Mo (Im-3m), Zn on Mo's site at the top of the slip by 1/2[1-11] on (110) by r²SCAN -> Bader charge of Zn at the site nearest the fault plane -0.22 e, nearest-neighbour distance of Zn at the site closest to the fault plane 2.708 Å, zinc Bader net charge away from the fault (bulk-like site) -0.14 e, Zn nearest-neighbour distance far from the fault plane 2.759 Å, relaxation volume far from the fault -1.7 Å^3
wurtzite ZnO (P63mc), Au on Zn's site, charge +1, atom: Zn with 3 O at 1.90 Å, 5.4 Å from the defect by r²SCAN -> ground-state partial charge on zinc from Bader analysis 1.23 e, change in Zn Bader charge relative to the perfect crystal -0.04 e
bare amorphous InGaZnO4, surface Zn atom (bonded to 3 O, and to C of the adsorbate; 0.9 Å below the adsorbate-free surface's top heavy atom) beside intact adsorbed GaEt3, coverage 0.86 per nm² by r2SCAN on r2SCAN+rVV10 geometries (remark: one small patch, and a learned potential made the glass; partly dissociated, with a bond stretched by over 18%; at best metastable, as a reacted form is lower) -> initial-state Bader charge of Zn (no core hole) 1.16 e, Zn Bader charge (core-hole state, incl. hole charge) 1.72 e
Zn adatom on a free-standing 1T-ZrS₂ monolayer containing a single top-layer S vacancy, adatom arriving from the upper side, at its relaxed position by r2SCAN+rVV10 -> Q_B(Zn) 0.10 e, shortest Zn-Zr distance 3.07 Å
a-SiO₂ (low density) containing one interstitial Zn atom, charge state 0, averaged over cells by r²SCAN (remark: the glass is a bond-switching model) -> Bader charge of Zn at the transition state of migration 0.09 e, total spin moment at the transition state (TS) of the hop 0 μ_B, NN distance of Zn (migration transition state, TS) 2.88 Å, distortion energy of the amorphous matrix at the saddle point for migration 0.04 eV
beta-Ga₂O₃ (No. 12), Zn-H pair (Zn_{Ga}–Hᵢ), charge 0, on the Ga site with 4 O at 1.84 to 1.87 Å, atom: Zn with 4 O at 1.87 to 2.05 Å, part of the defect by r²SCAN -> ground-state partial charge on zinc from Bader analysis 1.31 e
zinc-blende ZnS(110), with one H2S for each top Zn, a third of them split into SH and H, surface Zn atom (bonded to 4 S; 2.0 Å below the surface's top heavy atom; one of 6 alike) by r2SCAN on r2SCAN+rVV10 geometries (remark: the surface is metastable, as it has a lower form) -> initial-state Bader charge of Zn (no core hole) 0.93 e, Zn Bader charge (core-hole state, incl. hole charge) 1.42 e, difference between the highest and lowest initial-state Zn 2p3/2 shifts of like atoms 0.48 eV
cubic Rh (No. 225), Rh-site Zn at the energy barrier top for 1/6[112̄] shear on (111) by r²SCAN -> Bader charge of Zn at the site nearest the fault plane 0.50 e, nearest-neighbour distance of Zn at the site closest to the fault plane 2.634 Å, zinc Bader net charge away from the fault (bulk-like site) 0.52 e, Zn nearest-neighbour distance far from the fault plane 2.684 Å, relaxation volume far from the fault -0.3 Å^3
amorphous InGaZnO₄ with one added Zn atom, charge state q = +2, lowest-energy site per supercell, averaged over supercells by r²SCAN (remark: a learned potential made the glass) -> Q_B(Zn) 1.31 e, total magnetic moment 0 μ_B
one Zn atom on free-standing monolayer 1H-WS2 with O in place of one S of the upper face, where it lands from below by r2SCAN+rVV10 -> Q_B(Zn) 0.06 e, atomic moment of zinc by Hirshfeld analysis 0.00 μ_B, total magnetic moment 0 μ_B, shortest Zn-S distance 3.38 Å